DFT results

compound & system & functional & remark & mean length of the bonds involved in the stretch [angstrom] \\
\hline
amorphous SiO2 surface carrying 4.1 × 10¹⁴ OH/cm² & band of the O-H stretch of hydrogen-bonded OH bonded to Si (one mode per cell) at the reacting site before the step O-H* + O-HfI3* → (O)2HfI2* + HI (earlier: HfI4 binds at O-H and loses I as HI), cell covering 1.5 square nanometres & rev-vdW-DF2 & one small patch, and a learned potential made the glass & 0.987 \\
β-phase Si3N4 (0001) surface with areal densities of 6.0 NH2/nm² and 6.0 NH/nm² & band of the Si-N stretch of NH2 bonded to Si (mixed with the motion of the slab's own bonds; one mode per cell) at the reacting site before the step N-H* + SiHCl3 → N-SiHCl2* + HCl, cell covering 1.5 square nanometres & DFT (PBEsol) & - & 1.732 \\
Ge(100)-(2×1), with one H on each dimer atom & band of the antisymmetric C-H stretch of CH3 bonded to N (one mode per cell) at the reacting site after the step Ge-H* + Hf(NEtMe)4 → Ge-NEtMe* + HfH(NEtMe)3, 1.3 nm² cell & rev-vdW-DF2 & the product may have lower forms & 1.102 \\
amorphous InGaZnO4 surface carrying 6.9 × 10¹⁴ OH/cm² & band of the O-H stretch of OH bonded to Ga (mixed with the O-H stretch of OH bonded to In and Zr; one mode per cell) at the reacting site after the step O-ZrCl3* + H2O → O-ZrCl2(OH)* + HCl (earlier: ZrCl4 binds at O-H and loses Cl as HCl), cell covering 1.2 square nanometres & DFT (PBEsol) & one small patch, and a learned potential made the glass; other bonds also changed, which the equation doesn't show; the product may have lower forms & 0.972 \\